Formula; Space group; Case; Functional; Density of states within about 0.4 eV of the Fermi level [states/eV per atom]
Ag3Al5; P4mm; neutral Al_Ag (site 2 of 3), 32-atom cell; r2SCAN meta-GGA; 0.312